{"formula": "Ta3PtSi4", "sg": "Pm", "xc": "GGA-PBEsol", "formation energy [eV/atom]": -0.39}
{"formula": "manganese(II) selenide", "sg": "Fm-3m", "xc": "r²SCAN", "remark": "not the ground state", "formation energy [eV/atom]": -0.87, "expt.": "formation enthalpy -177.9 kJ/mol (α, 298 K)"}
{"formula": "scandium orthotantalate", "sg": "P-4m2", "xc": "GGA-PBEsol", "remark": "doubtful: it includes the strain energy of another functional's geometry", "formation energy [eV/atom]": -3.16}
{"formula": "Mg14AlCd", "sg": "P-6m2", "xc": "optB88-vdW", "remark": "doubtful: it includes the strain energy of another functional's geometry", "formation energy [eV/atom]": -0.01}
{"formula": "GdNiAg12", "sg": "Fm-3c", "xc": "PBE+U", "formation energy [eV/atom]": 0.04}
{"formula": "Tm2Pt6Ni2P", "sg": "Amm2", "xc": "GGA-PBE", "formation energy [eV/atom]": -0.83}
{"formula": "In6CrO12", "sg": "R-3", "xc": "GGA-PBEsol", "formation energy [eV/atom]": -1.55}
{"formula": "Be3Sn", "sg": "P-6m2", "xc": "GGA-PBEsol", "formation energy [eV/atom]": 0.73}
{"formula": "wurtzite CdS", "sg": "P63mc", "xc": "PET-OMat-S (machine-learned potential)", "formation energy [eV/atom]": -0.65, "expt.": "formation enthalpy -161.9 kJ/mol (greenockite, 298.15 K)"}
{"formula": "Au2CuAl", "sg": "I-4m2", "xc": "r2SCAN+rVV10", "formation energy [eV/atom]": -0.25}
{"formula": "Pb7S2Se5", "sg": "C2/m", "xc": "GGA-PBEsol", "formation energy [eV/atom]": -0.53}
{"formula": "PbGe2SiO8", "sg": "C2", "xc": "MACE-MPA-0 (machine-learned potential)", "formation energy [eV/atom]": -1.81}